DFT results

Calculations on F on O's site next to N on O's site in HfO2 (space group Pca21) (charge +2, at a 3-fold site of O, C1 symmetry, atom: the defect's N, with 1 O and 3 Hf as neighbours) with r²SCAN yield an on-site IFC along the stiffest principal axis (rest of the lattice fixed) of 25.1 eV/Å², an on-site IFC (intermediate axis, other atoms fixed) of 13.7 eV/Å² and a minimum principal value of the onsite force-constant tensor Φ_ii (all other atoms clamped) of 9.64 eV/Å².

With r²SCAN, we obtain for B on Si's site next to interstitial F in 4H-SiC (space group P63mc) (4H polytype, charge 0, Cs symmetry, atom: the defect's F, with 1 C and 1 B as neighbours) (remark: the structure may be metastable in r2SCAN) an on-site IFC along the stiffest principal axis (rest of the lattice fixed) of 34.5 eV/Å², an on-site IFC (intermediate axis, other atoms fixed) of 7.16 eV/Å² and a minimum principal value of the onsite force-constant tensor Φ_ii (all other atoms clamped) of 2.29 eV/Å².

With r²SCAN, we obtain for a pair made of an O vacancy defect and H in an interstitial position in alpha-quartz silicon dioxide (space group P3₂21, #154) (charge -1, C1 symmetry, atom: the defect's H, with 1 Si as neighbours) an on-site IFC along the stiffest principal axis (rest of the lattice fixed) of 14.1 eV/Å², an on-site IFC (intermediate axis, other atoms fixed) of 3.90 eV/Å², a minimum principal value of the onsite force-constant tensor Φ_ii (all other atoms clamped) of 3.78 eV/Å² and an E_ZP(H) − E_ZP(D) in the harmonic approximation of 71 meV.